Computed values

compound & system & theory & remark & result \\
\hline
amorphous Si$_3$N$_4$ with surface concentrations [F] = 4.3 nm⁻² and [NH] = 4.3 nm⁻² & etch step (*N)SiF3 + HF(g) + HF(g) → *NH + HF(g) + SiF4(g) (HF breaking the last Si-N back bond, with a second HF as the proton's relay; once the site has reacted with 2 HF), initial d(Si-F) = 1.57, 1.57, 1.58 Å and d(Si-N) = 1.68 Å at the reacting Si, 1.68 Å bond broken, cell area 1.16 nm² & r2SCAN+rVV10 & not checked against measurements; its edge-sharing tetrahedra may be unusually reactive; one patch of a glass that a learned potential made; one site of one small amorphous model; the reference surface relaxed to a lower form; the surface is metastable, as it has a lower form & overall reaction energy (isolated reactants to isolated products) -0.42 eV; energy of the adsorbed products relative to the separated reactants -1.20 eV; ΔE$_{des}$ for removal of both gas-phase products 0.79 eV \\
dissociation of adsorbed CH$_4$ into adsorbed CH$_3$ and H on Ni/Si-terminated NiSi(010) (b < a < c setting) & - & optB88-vdW//rev-vdW-DF2 & not checked against measurements & reaction energy at infinite separation of the adsorbed species -0.53 eV \\
CCCCC(ads) → CCC(ads) + C2(ads) on mixed-terminated (Al/Sc) Al$_3$Sc(111) & - & r2SCAN+rVV10//rev-vdW-DF2 & not checked against measurements; the surface itself rearranges & reaction energy at infinite separation of the adsorbed species -0.28 eV \\
the reaction CH3NC* → CH2NC* + H* on Co/Si-terminated CoSi(100) & - & r2SCAN+rVV10//rev-vdW-DF2 & not checked against measurements; the slab's lower magnetic state isn't used & reaction energy at infinite separation of the adsorbed species 0.55 eV \\